{"compound": "amorphous Ga-Zn oxide (Ga:Zn = 5:1)", "system": "Ga atom (bonded to 4 O; to 5 O without the defect; 3.86 Å from the defect) at interstitial H (charge -1; as a hydroxyl; nearest metals Ga at 2.4 Å, Ga at 2.5 Å, Ga at 2.8 Å, Ga at 3.0 Å and Ga at 3.2 Å)", "method": "r2SCAN", "remark": "such values missed their lab check; a learned potential made the glass; metals trap two of the electrons; includes a lasting rearrangement of the glass", "quadrupole coupling C_Q of ⁷¹Ga [MHz]": 37.7, "field-gradient asymmetry η": 0.14}